| compound | space group | theory | E_f [eV atom⁻¹] |
|---|---|---|---|
| Ag4Cl2IBr | I-4 | hybrid DFT (HSE06) | -0.6 |